Calculated properties

Within r2SCAN ΔSCF on r2SCAN+rVV10 geometries, a surface Hf atom (bonded to 6 O, and to F of the adsorbate; 1.0 Å below the adsorbate-free surface's top heavy atom; one of 2 alike) beside the adsorbed product of the step MoF6 → MoF5* + F* on bare, unpassivated (-111) surface of the monoclinic polymorph of HfO₂ (surface coverage 0.76 nm⁻²) (remark: its lab check passed, but had no case like this; its calibration, in a metal, may not carry over; the product may have lower forms; less sure for a transition metal in a compound) is found to have a Hf 4f7/2 binding energy (referenced to the vacuum level of the adsorbate-free surface, calibrated to one measured line) of 22.02 eV.